wet-chemical oxidation of the Si-C bond of the low-k organosilicate model cluster Si(OSiH3)2(OH)-CH3 by H2O2 with F⁻ in water, 3 more explicit waters, c(etchant) = 1 mol/L, etchant preassembled, oxidation in multiple steps; ωB97M-V/SMD//B3LYP-D4 (remark: this method missed its lab check; probably too high, as this functional overestimates saddles with a long O-O bond); electronic energy of the second transition state relative to the separated reactants (C-O forms, Si-C breaks, O-O breaks and H transfer) 88.7 kJ/mol
interstitial O near the amorphous Al2O3/β-Ga2O3(-201) interface, 0.7 Å into the β-Ga2O3 from interface 1, bonded to 3 Ga at charge +1, bonded to 3 Ga at charge -2; HSE06 (remark: one site in one model; the defect moves or rebonds away from this site; this method missed its lab check); transition level above valence band of β-Ga2O3 (+1/0) 1.34 eV; transition level below conduction band of β-Ga2O3 (+1/0) 2.86 eV; transition level above valence band of amorphous Al2O3 (+1/0) 0.65 eV; transition level below conduction band of amorphous Al2O3 (+1/0) 4.79 eV
wurtzite ZnO (space group P63mc), Ag on Zn's site next to Al on Zn's site, charge +1, spin 1/2, about C1 symmetry, nucleus: O with 3 Zn at 1.94 to 1.99 Å and 1 Ag at 2.13 Å, 2.13 Å from the atom with the most spin; r²SCAN on HSE06 geometries; quadrupole coupling eQVzz/h of ¹⁷O -1.46 MHz; net spin on the atom (in its Voronoi cell) 0.100 electrons
amorphous InZnO_x (In/Zn = 1/3), O atom (bonded to 1 In and 3 Zn; 2.73 Å from the defect) at interstitial H (charge +1; as a hydroxyl; nearest metals Zn at 2.4 Å, Zn at 2.4 Å, Zn at 2.6 Å, In at 2.6 Å and In at 2.9 Å); r2SCAN (remark: such values missed their lab check; a learned potential made the glass); quadrupole coupling C_Q of ¹⁷O 1.19 MHz; field-gradient asymmetry η 0.55
wurtzite aluminum nitride (space group P63mc), silicon-gallium pair (Si(Al)–Ga(Al)), q = +1, point group C1; PBEsol at r²SCAN's lattice; mean distance from Si to 4 N neighbours (for the defect's Si) 1.778 Å
aqueous [Te(C6H4O2)(OH)2], seesaw, singlet, ligand bound by 2 phenolic O; ligand, in any protonation state: catecholate; ωB97M-V/SMD//B3LYP-D4 with no outer waters; intrinsic atomic orbital charge on Te 2.09 e; intrinsic atomic orbital charge on the catecholate ligand -1.11 e; mean intrinsic atomic orbital charge per hydroxide ligand -0.49 e; intrinsic atomic orbital charge on the most positive H 0.416 e
Ru(0001) with no preadsorbed species, band of the symmetric Mo-O stretch of O bonded to Mo and Ru (one mode per cell) at the reacting site before the step MoO2Cl* → MoO2* + Cl* (earlier: MoO2Cl2 dissociates at its bond to Cl), supercell cross-section 1.0 nm²; rev-vdW-DF2 (remark: such values missed their lab check in r2SCAN+rVV10); harmonic wavenumber 763 cm-1
perovskite BaZrO3 with 1 Sc for Zr and 1 interstitial H in 8 formula units, lowest arrangement found, stress-free, space group Pm, pseudocubic axes a ≤ b ≤ c; LDA (remark: the same calculation in PBEsol on the r2SCAN+rVV10 structure missed its lab check); optical permittivity along a 4.87; optical permittivity along b 4.81; optical permittivity along c 4.93
bare Rh(111), band of the rock of CH3 bonded to O (2 modes per cell) at the reacting site before the step OMe* + H* → MeOH (earlier: MeOH dissociates at a bond to H), 1.0 nm² cell; r²SCAN+rVV10 (remark: such values missed their lab check in r2SCAN+rVV10); harmonic wavenumber (intensity-weighted mean) 1154 cm-1; harmonic wavenumber with D in place of H 899 cm-1
adsorbate-free Sc2O3(111) (bixbyite), ligand transfer O* + SO2Cl2 → O-SO2Cl* + Cl*, which hands Cl to a top Sc atom (originally bonded to 5 O), 1.67 nm^2 surface supercell; rev-vdW-DF2//r²SCAN+rVV10 (remark: not checked against measurements); adsorption energy before reaction (negative if bound) -0.74 eV
interstitial H in amorphous In-Ge oxide (In:Ge = 5:1), 155-atom sample no. 6, Fermi level at the conduction band minimum, against ½H2; DD-PBE0 (remark: a learned potential made the glass; not checked against measurements); formation energy at the most stable site (charge +1) -1.10 eV; formation energy at the most stable site (charge -1, counting only the hydride at -1) 0.76 eV
GaN(10-10) with all Ga on-top sites singly occupied by NH2 and all N on-top sites by H, band of the Ga-N stretch of NH bonded to Ga and Hf (mixed with the Ga-N stretch of NH2 bonded to Ga and Hf; one mode per cell) at the reacting site after the step N-H* + HfCl4 → N-HfCl3* + HCl, supercell cross-section 1.0 nm²; PBEsol (remark: the product may have lower forms); mean length of the stretching bonds 1.895 Å
orthorhombic Hf0.5Zr0.5O2 between W(001) electrodes with 6.0 more O per nm², O atom (bonded to 2 Zr at 2.11 to 2.18 Å and 1 W at 2.11 Å; 1.8 Å from the defect's centre; 2.0 Å into the orthorhombic Hf0.5Zr0.5O2 from the electrode's outer plane that the polarization points towards) at an O vacancy (2.1 Å into the orthorhombic Hf0.5Zr0.5O2 from the electrode's outer plane that the polarization points towards) in a stack; r2SCAN (remark: one small model of the interface; the stack has a lower, rebuilt form); Bader charge of O (ground state) -1.33 e; gain of electrons on the atom with a core hole (in the bands within about 1 eV of the Fermi level) -0.02
gaseous GeCl2(NMe3), name: dichloro(trimethylamine)germanium; CCSD(T)//ωB97X-D3(BJ) (remark: not checked against measurements); vertical ionization energy 8.89 eV; adiabatic ionization energy 8.20 eV; adiabatic electron affinity (the anion is in loosely held pieces) 0.44 eV; anion vertical detachment energy (the anion is in loosely held pieces) 1.83 eV
the reaction AlH2I* → AlHI* + H* on Al/Cu-terminated η2-CuAl(001) (axes b < c < a); rev-vdW-DF2 (remark: this method puts whole depositions too far uphill); reaction energy (each species adsorbed separately) 0.10 eV
wurtzite Zn0.67Mg0.33O(0001) film sandwiched between Ni-terminated NiAl(001) electrodes under short-circuit conditions, 8 cation planes thick, ordered alloy with zigzag chains of the rarer cation, CsCl-type NiAl strained to fit the film, abrupt single-domain model, at the interface that the polarization points away from; r²SCAN+rVV10 (remark: not checked against measurements); areal density of contacts from the film's O to the electrode's Ni 12.2 per nm²; shortest length of contacts from the film's O to the electrode's Ni 1.89 Å; mean length of contacts from the film's O to the electrode's Ni 1.96 Å; areal density of contacts from the film's Zn to the electrode's Ni 7.3 per nm²; shortest length of contacts from the film's Zn to the electrode's Ni 2.63 Å; mean length of contacts from the film's Zn to the electrode's Ni 2.77 Å
aqueous cleavage of the Sn-O bond of Sn(CH3)2(OH)-OSn(OH)2CH3 (a cluster model of a tin-oxo resist) by F⁻, 3 extra explicit H2O, [etchant] = 1 M, incoming ligand coordinates to the metal first; r²SCAN-D4/SMD//B3LYP-D4 (remark: this method missed its lab check; no saddle was found, so a constrained structure stands in for it; includes the metal's uptake of water; the metal may hold too few waters; forms with a further bridge, which can be much lower, were left out); Gibbs energy of the second transition state relative to the separated reactants (Sn-O breaks, 25 °C) 11.5 kJ/mol
process H2O2 + SiF(OH)(GeH3)2 → H2O + SiF(OH)(GeH3)(OGeH3) in the aqueous phase, pure water as a continuum only, non-dissociated solutes at 1 mol/L; LC-ωPBE-D3(BJ)/SMD//B3LYP-D4 (remark: checked against only a few measurements); Gibbs energy of reaction at 25 °C -468.8 kJ/mol
near-interface V_Ge in a SiO2/Si0.75Ge0.25(110) stack (Si0.75Ge0.25 strained to the Si lattice), d_int = 6.5 Å in Si0.75Ge0.25 (interface #2), 1NN shell: 1 Ge, 3 Si; HISS (remark: one site in one model; includes a wider rearrangement of the stack; the same calculation in HSE06 missed its lab check); transition level above valence band of Si0.75Ge0.25 (0/-1) 0.70 eV; transition level above valence band of Si0.75Ge0.25 (-1/-2) 1.12 eV
non-crystalline In–Ga–Zn oxide with [In]:[Ga]:[Zn] = 1:3:6, Zn atom (bonded to 4 O; 2.62 Å from the defect) at interstitial H (charge -1; as a hydroxyl; nearest metals Zn at 2.5 Å, Zn at 2.6 Å, In at 2.7 Å, In at 2.8 Å and In at 3.1 Å); HSE06 on r²SCAN geometries (remark: such values missed their lab check; a learned potential made the glass; metals trap two of the electrons, and in HSE06 such forms are almost never as stable as charge +1); quadrupole coupling C_Q of ⁶⁷Zn -13.9 MHz
zinc-blende GaP (space group F-43m), Sn on P's site, charge +1, spin 1, about C3v symmetry, nucleus: Ga with 4 P at 2.35 to 2.38 Å, 5.98 Å from the atom with the most spin, mean of 6 alike; PBEsol on HSE06 geometries (remark: the ground state is unsure; the isotropic part lacks core polarization); isotropic ⁶⁹Ga hyperfine coupling a 5.93 MHz; axial ⁶⁹Ga hyperfine coupling b (A∥ = a + 2b) 2.97 MHz
missing O atom near the interface of amorphous HfO2 with amorphous InGaZnO4, 5.6 Å into the amorphous HfO2 from interface 2, total charge +2, reaction: H in the O vacancy + H on a nearby anion → the vacancy + H2; HSE06 (remark: one path at one site in one model; the H2 is bound to the site; only one step of a longer route, starting from an intermediate; not checked against measurements); forward barrier 0.21 eV
α-cristobalite SiO2(101) slab bearing 4.9 single silanols (≡Si-OH) per square nanometer of surface, band of the Si-O stretch of O bonded to Hf and Si (mixed with the Hf-O stretch of O bonded to Hf and Si; one mode per cell) at the reacting site after the step Hf-O-H* + ZnEt2 → Hf-O-ZnEt* + C2H6 (earlier: HfCl4 binds at O-H and loses Cl as HCl, then H2O replaces the grafted group's Cl with OH, releasing HCl (three times)), supercell cross-section 1.6 nm²; PBEsol (remark: another conformer than in r2SCAN+rVV10; the product may have lower forms); mean length of the stretching bonds 1.621 Å
Ti5Si3 (pentatitanium trisilicide) (space group P63/mcm), helium at an interstitial site (He(i)), preferred site, He with 3 neighboring Ti, referenced to gas-phase He; PBEsol on rescaled r²SCAN geometries (remark: not checked against measurements); solution energy (without zero-point energy) 2.08 eV; solution energy (with zero-point energy from r2SCAN) 2.16 eV